Computed values

A vanadium-on-Ga substitution in ZnGaInO₄ (space group P2/m) (no cation disorder, net spin moment per supercell 0 μB in charge state +2 and 1 μB in charge state +1) was studied in r2SCAN (remark: such values missed their lab check), where its relaxation energy (charge +2, from the geometry of charge +1) equals 0.94 eV, its Huang Rhys factor (charge +2, from the geometry of charge +1) equals 23, its effective phonon energy (charge +2, along the +2/+1 configuration coordinate) equals 34 meV and its effective phonon energy (charge +1, along the +2/+1 configuration coordinate) equals 33 meV.